DFT results

With RPBE, we obtain for rhombohedral CdZnSn2O6 (R3) (+2.25% uniaxial deformation along [0001]) a hole mass (harmonic mean over directions) of 2.525 m_e.
Calculations on a free-standing 2D crystal of zirconium diselenide with r²SCAN yield an ionization potential of 6.0 eV.